lithium beryllium silicate (#82), temperature: 300 by HSE06 → lattice thermal cond. κ_latt ∥ c (T = 300 K, HSE06, Boltzmann eq.) 30.56 W/(m K)
vaterite-type lutetium borate (#15), temperature: 300 by HSE06 → lattice thermal cond. κ_latt ∥ c (T = 300 K, HSE06, Boltzmann eq.) 4.96 W/(m K)
w-boron nitride, temperature: 300 by HSE06 → lattice thermal cond. κ_latt ∥ c (T = 300 K, HSE06, Boltzmann eq.) 726.50 W/(m K), ΔκL/κL from natural to isotopically pure composition (HSE06, 300 K) 91.0 %; vs lab value: BN (hexagonal, P63/mmc): thermal conductivity 3 W/(m K) (along c, approximate value)
Mo₂Al₂BiSmO₁₂ (#4), temperature: 300 by HSE06 → lattice thermal cond. κ_latt ∥ c (T = 300 K, HSE06, Boltzmann eq.) 1.80 W/(m K)